## ZrTiO₄ (I-4m2, no. 119)
r²SCAN with independent particles and G0W0's gap, at 315 nm results
Δn at 315 nm (for hν < direct E_g): 0.247
refractive index n at 315 nm (below the direct band gap): 2.46